DFT results

formula, system, theory, remark, result
"Rh deposition on a Rh(111) substrate by thermal ALD with sequential exposures to Rh(C5H5)(1,3-C4H6) and N2H4", "doses: 10 Pa for 2 s then 100 Pa for 10 s, with 5 s purges", a mean-field microkinetic model on r²SCAN+rVV10//rev-vdW-DF2 (worse than guessing on published processes), "this model missed its lab check; the precursor already loosens a ligand as it lands; the model has no sink for the precursor's carbon, so any that stays limits growth; the slab's lower magnetic state isn't used; self-limited growth", net areal density of Rh atoms added per cycle at 400 °C 2.0 atoms/nm²
exchange reaction SiH(CH3)3(g) + Al(CH3)3(g) → Si(CH3)4(g) + AlH(CH3)2(g), -, transition-state theory with Eckart tunneling on PW6B95-D3(BJ)//ωB97X-D3(BJ), not checked against measurements, "log10 k at 100 °C (high-pressure limit, k in cm³ molecule⁻¹ s⁻¹) -27.7; log10 k at 200 °C (high-pressure limit, k in cm³ molecule⁻¹ s⁻¹) -25.1; log10 k at 300 °C (high-pressure limit, k in cm³ molecule⁻¹ s⁻¹) -23.3; log10 k at 400 °C (high-pressure limit, k in cm³ molecule⁻¹ s⁻¹) -22.0"
interstitial F at the (131) TB in C54-type TiSi2, "boundary solute density of one atom per 0.73 nm², a, b and c assigned from shortest to longest axis", PBEsol, not checked against measurements, "E_seg at the most stable site, relative to a bulk TiSi2 interstitial site (negative = bound) -1.05 eV"
(111) surface of CaF2, "reaction CaCl2* → Ca vacancy + CaCl2(g) at a top Ca atom (originally bonded to 7 F), 1.52 nm² surface cell", ωB97M-V//r²SCAN+rVV10, not checked against measurements, etch product desorption energy 6.44 eV